DFT results

Calculations on SbTeSe (C2/m) with HSE12s yield a calculated lowest direct band-gap energy E_dir of 0.772 eV.

With HSE06, we obtain for the (101) surface of Mg3PtAu2 (P4/mmm) (12.1 Å film) a work function Φ of 3.7 eV.

With MACE-MPA-0 (machine-learned potential), we obtain for ScPd4ZnGa2 (Immm) (remark: doubtful: it relaxed to a cell whose proportions differ from the given one's by over 8%) a volume per atom of 15 Å³/atom.

Calculations on Nb8Al (Fmmm, no. 69) with PBEsol yield a bulk modulus of 176 GPa.

Calculations on the Mo_Ga defect (site 2 of 2) in 3R-GaSe (site fraction 1/14) with rVV10 yield a total spin moment per cell of 1 μ_B and a highest spin magnetic moment among all atomic sites of 0.706 μ_B.

Calculations on the neutral Sn_Ti defect in Ti2CuSn (P4/mmm, no. 123) (vs. pure elements, 32 atoms/cell) with PBEsol yield a formation energy of 0.7 eV.

Calculations on the Bi_Sb defect in Zr3Ti3GaSb2 (P-62m, no. 189) (site fraction 1/6) with r2SCAN+SOC yield a density of electronic states g(E) within roughly 0.4 eV on either side of the Fermi level of 0.498 states/eV per atom.

Calculations on the In_Ge defect in Ba2GeP2 (P21/c, no. 14) (site fraction 1/8) with r2SCAN+D3(BJ) (remark: doubtful: it includes the strain energy of another functional's geometry) yield a ΔE_sub of 0.6 eV.

Calculations on the Li_Zn defect in W2Ir3Zn (P4/mmm, no. 123) (site fraction 1/4) with PET-MAD-S 1.6 (machine-learned potential) yield a ΔE_sub of 0.2 eV.

With PBEsol, we obtain for the (10-10) surface plane of TiNb2C (P63/mmc, no. 194) (5.3 Å thick film) a density of electronic states g(E) within roughly 0.2 eV on either side of the Fermi level of 0.983 states/eV per atom.

With r2SCAN, we obtain for the neutral N_i defect in Mg3Y3IrPt2 (P31m, no. 157) (27 atoms/cell) a maximum atomic displacement in the host lattice of 0.217 Å.

Calculations on Pt4NiAlCo4 (Cmmm, no. 65) with PBEsol yield a density of electronic states g(E) within roughly 0.4 eV on either side of the Fermi level of 1.061 states/eV per atom, a spin polarization near the Fermi level of -53.74 %, a G_H of 113.8 GPa, an isotropic Young's modulus in the Voigt–Reuss–Hill (VRH) scheme of 293.2 GPa, a highest phonon frequency at q = 0 for the cell used in the calculation of 326.3 cm^-1 and a highest spin magnetic moment among all atomic sites of 1.877 μ_B.

With SOGGA, we obtain for the Li_Mo defect in MoP2 (Cmc21, no. 36) (site fraction 1/12) a ΔE_sub of 2.5 eV.

Calculations on the Sb_Nb defect in delta′-NbN (P63/mmc, no. 194) (site fraction 1/18) with r2SCAN+SOC yield a density of electronic states g(E) within roughly 0.4 eV on either side of the Fermi level of 0.222 states/eV per atom.

Calculations on the (1 0 0) surface plane of HfTaC2 (P4/nmm, no. 129) (6.4 Å thick film) with r2SCAN yield a work function Φ of 3.8 eV.

Calculations on Mg2BiAsO6 (Cmcm, no. 63) with AM05 yield a calculated largest spacing between adjacent energy levels near the Fermi level of 3.545 eV and a calculated energy gap between occupied and unoccupied states of 3.545 eV.

With MS-B86bl, we obtain for a neutral O vacancy (next to 2 Ti) in Ba3ZrTi2O9 (Amm2) (30-atom cell, from the pure elements) (remark: doubtful: it includes the strain energy of another functional's geometry) a formation energy of 5.7 eV.

With r2SCAN+D3(BJ), we obtain for the P_S defect (site 2 of 2) in In7GaSe6S2 (Pm, no. 6) (site fraction 1/4) a calculated largest spacing between adjacent energy levels near the Fermi level of 0.649 eV and a calculated energy gap between occupied and unoccupied states of 0.000 eV.

With WC, we obtain for Cl substituting for S (site 2 of 4) in a sheet of Hf4ZrS8Te2 (1 in 24) (remark: doubtful: it includes the strain energy of another functional's geometry) a ΔE_sub of -0.3 eV.

With r2SCAN, we obtain for the Si_Zn defect in sphalerite (ZnS) (site fraction 1/16) a ΔE_sub of 3.6 eV.

Calculations on the Nb_Cu defect in 2H-ScCuO2 (P63/mmc, no. 194) (site fraction 1/8) with HSE06 yield a ΔE_sub of 1.8 eV.

With r2SCAN, we obtain for Al2PAs (P1, no. 1) a lattice parameter a of 3.932 Å, a lattice constant b of 6.809 Å and a cell length c of 13.51 Å.

Calculations on the (1 1 0) surface plane of Ta3WMo (C2/m, no. 12) (8.6 Å thick film) with HSE06 yield a work function Φ of 4.3 eV.

With PBEsol, we obtain for the Pt_Pd defect (next to 8 Pd, 1 Ru and 5 Ti) in Ti3RuPd4 (P4/mmm, no. 123) (site fraction 1/16) a density of electronic states g(E) within roughly 0.4 eV on either side of the Fermi level of 0.555 states/eV per atom.

With r2SCAN, we obtain for the Sb_Pb defect in a sheet of PbFAt (site fraction 1/8) (remark: doubtful) an ionization potential of 5.1 eV.

With PET-OMAD-S (machine-learned potential), we obtain for the (0001) surface plane of ScAl2Si2 (P-3m1, no. 164) (12.3 Å thick film) a γ_surf of 1.0 J m⁻².

With PBEsol, we obtain for a (110)-oriented film of NbMo (slab thickness of about 9 Å) a density of electronic states g(E) within roughly 0.2 eV on either side of the Fermi level of 0.924 states/eV per atom.

Calculations on Rb2NbVO2I8 (P-1, no. 2) with LDA yield a density of electronic states g(E) within roughly 0.4 eV on either side of the Fermi level of 0.346 states/eV per atom, a spin polarization near the Fermi level of 29.01 % and a highest spin magnetic moment among all atomic sites of 0.688 μ_B.

Calculations on the neutral C_i defect in HfRuGa5 (P4/mmm, no. 123) (28 atoms/cell) with r2SCAN yield a maximum atomic displacement in the host lattice of 0.110 Å.

With LAK, we obtain for a neutral Ti vacancy (site 3 of 5) in BaTi5O11 (P21/c) (68-atom cell) a total spin moment per cell of 2 μ_B and a highest spin magnetic moment among all atomic sites of 0.784 μ_B.

With HSE06, we obtain for K3Na3As2PH3 (R3, no. 146) a CBM effective mass of 0.25 m_e.

With MACE-MPA-0 (machine-learned potential), we obtain for ZrNbSb (Pnma) a lowest optical-branch frequency at the BZ center (negative for an imaginary mode) of 62.87 cm^-1.